First-principles data

* As2 Cu1 Ni1 Sr1 (space group F222): SevenNet-l3i5 (machine-learned potential) energy of mixing from SrNi2As2 and SrCu2As2 in the I4/mmm structure 6.263 meV/atom